PBEsol on r2SCAN+rVV10 geometries run on N substituting for O at the 180° domain wall on (010) in ferroelectric orthorhombic (Pca2_1) HfO2, with the tetragonal pattern kept and the polar layers in register, at -2% biaxial strain across the polar axis, charge -1, defect at (0.25, 0.75, 0.25) of the non-polar parent's cell, 3-fold O site, one defect per 52 Å² of wall (remark: not checked against measurements; uncorrected for its images' field, which can attract the wall) finished: size of its energy difference between the two domains = 0.001 eV